| Compound | Case | Method | Remark | Shortest chlorine–hydrogen distance, from the molecule to the surface [Å] | Shortest Hf–O distance between the molecule and an inhibitor (Hf in the molecule, O in the inhibitor) [Å] | h(Hf) of the precursor above the uppermost heavy atom of the unperturbed layer [Å] | net QTAIM (Bader) charge of the adsorbed species [e] |
|---|---|---|---|---|---|---|---|
| amorphous HfO2 surface bearing 6.7 OH groups per nm² | HfCl4 adsorbed on a full inhibitor layer of trimethoxy(propyl)silane (bound by Si(nPr)(OMe)3 + H* → SiC5H13O2* + CH4O; 2.5 per nm²), 1.19 nm² cell | r2SCAN+rVV10 | it binds more strongly between the inhibitors; one patch of a glass that a learned potential made | 2.54 | 2.21 | -0.6 | -0.05 |